tetragonal MoPd₅Cu₄ in P4/mmm, #123
functional: r2SCAN meta-GGA
density of states at the Fermi energy: 0.53 per eV per atom

trigonal CaLaPt₂Zn₂ in P3̄m1, #164
functional: r2SCAN meta-GGA
density of states at the Fermi energy: 0.62 per eV per atom